We ran r²SCAN on Na₂US₃ in C2/m and found that its maximum site-projected spin moment is 1.938 Bohr magnetons.

When SnGaSiN₃ in Cc is calculated with MACE-MPA-0 (machine-learned potential), the Hill-averaged shear modulus G_H is 63.24 GPa, the Young's modulus (Voigt–Reuss–Hill average) is 159.1 GPa, the Poisson's ratio ν_H in the Hill approximation is 0.258, the longitudinal wave speed c_L in a polycrystal is 5.974 km/s, the transverse elastic wave velocity in the polycrystal is 3.410 km/s and the θ_D from elastic constants is 477.9 K.

We ran PET-OMAD-S (machine-learned potential) on a nanosheet of ordered In₀.₇₅Ga₀.₂₅Te (uniaxially strained by +0.75% along a shortest lattice vector) and found that its E_strain is 0.277 meV/atom and its in-plane uniaxial stress (+ tensile, − compressive) is 0.302 N/m.

When Ag₂SbInTe₄ in C2 is calculated with HSE06, the In-site bond length averaged over the 4 nearest neighbours is 2.816 Å.

When Pt₃PdNi₄ in P4mm is calculated with HSE06, the N(E) within ~0.2 eV of E_F is 0.418 states/eV per atom, the near-E_F spin polarization is -41.51 % and the maximum site-projected spin moment is 1.266 Bohr magnetons.

We ran LAK on W2MoSiC4 in P3m1 (P3m1 order with 40% unlike pairs) (remark: doubtful: it includes the strain energy of another functional's geometry) and found that its total energy minus that of the P3m1 configuration in which 20% of pairs are unlike is 4.416 meV/atom.

We ran HSE06 on Y₆MoO₁₂ in R3̄ (remark: doubtful) and found that its electron band mass is 3.65 m_0.

When ordered CdSe₀.₅Te₀.₅ in R3m (lattice fixed to that of Hg₂SeTe) is calculated with Stillinger-Weber (force field), the bulk elastic modulus is 47 GPa.

When Sn₃Bi₂Se₃Te₃ in C2/m (+3% (010) biaxial strain) is calculated with MACE-MPA-0 (machine-learned potential), the E_strain is 14.22 meV/atom and the average in-plane stress (tensile positive) is 2.220 GPa.

We ran HSE06 on Zr4Ti4CuAg3 in I4mm and found that its ΔH_f is -0.04 eV per atom.

When CS2 in P42/mnm (at 0.5 GPa) is calculated with r2SCAN+D3(BJ), the stiffness matrix element C33 is 13.49 GPa, the stiffness matrix element C44 is 4.76 GPa and the Poisson's ratio ν_H in the Hill approximation is 0.360.

When GaN4 in C2/m is calculated with HSE06, the bulk elastic modulus is 145 GPa.

We ran HSE06+D3(BJ) on C₁₂H₁₀Cl₂ZnN₂O₄ in P1̄ and found that its ΔH_f is -0.43 eV per atom.

We ran PET-OMAD-S+D3(BJ) (machine-learned potential) on MgHg₅SeTe₅ in P3m1 ([11̄00] axis strained by -2.25%, remaining dimensions unchanged) and found that its E_strain is 3.282 meV/atom and its uniaxial stress (tension positive) is -1.489 GPa.

We ran r²SCAN on ordered Hg₀.₅Zn₀.₅Te in P3m1 and found that its calculated E_gap is 0.28 eV.

When ordered Mg₀.₅Cd₀.₅Cl in P6₃/mmc is calculated with HSE06 (remark: doubtful: it includes the strain energy of another functional's geometry), the structural energy difference relative to the R3̄m form is -0.05 meV/atom.

We ran PBEsol on ordered Mg₀.₂₅Zn₀.₇₅Se in Cm and found that its ΔH_f is -0.79 eV per atom.

When InAlS₃ in R3c is calculated with mBJ, the electron band mass is 0.21 m_0.

When ZrCoNi₂Al₄ in P4/mmm is calculated with PBEsol, the ΔH_f is -0.48 eV per atom.

We ran r2SCAN+rVV10 on MnGa₄ in Im3̄m (under +3% shear between [110] and [001]) (remark: not the ground state) and found that its net magnetization is 0.17 μB/atom.

We ran PBEsol on GGG (gadolinium gallium garnet) and found that its ΔH_f is -2.60 eV per atom.

When AgZn₂GaS₂Se₂ in Cm is calculated with r²SCAN, the ΔH_f is -0.70 eV per atom.

We ran LDA on BaTiRuO₆ in P3̄1m (at a pressure of 3 GPa) and found that its N(E) within ~0.4 eV of E_F is 0.740 states/eV per atom.

When Sr₂ZrTaO₆ in Fm3̄m (lattice fixed to that of Ba₂ZrTaO₆) is calculated with HSE06, the calculated E_gap is 0.00 eV.

When Sn4Ta4TeSe3 in I4mm is calculated with HSE06+D3(BJ), the mean atomic volume is 21.4 Å^3/atom.

We ran PBEsol on Ca2HgO2Br2 in C2/m and found that its electron band mass is 0.48 m_0.

When LiZn2GaS4 in I-42m (-2.4% biaxial strain in the (100) plane, other dimensions held) is calculated with PBEsol, the calculated E_gap is 2.69 eV.

When C₇H₃F₂As in P2₁/m is calculated with PET-MAD-S 1.6+D3(BJ) (machine-learned potential) (remark: doubtful: it relaxed to a cell whose proportions differ from the given one's by over 8%), the mean atomic volume is 13.5 Å^3/atom.

We ran HSEsol on BaTlO6I in P312 and found that its calculated direct gap E_g,dir is 3.302 eV.

We ran PET-MAD-S 1.6 (machine-learned potential) on Be₂ZnCd₂SSe₄ in Cm (Cm atomic arrangement with 67% mixed pairs) and found that its total energy minus that of the Cm configuration in which 42% of pairs are unlike is -5.434 meV/atom.

We ran r²SCAN on Cs₂TaBr₄I₂ in I4/mmm and found that its mean atomic volume is 38.7 Å^3/atom.

We ran PBEsol+DMFT on Mn₂Ga₅ in P4/mbm (-3% (001) biaxial strain) and found that its largest screened d-shell local moment in the paramagnetic phase is 1.951 Bohr magnetons and its largest instantaneous d-shell magnetic moment is 2.621 Bohr magnetons.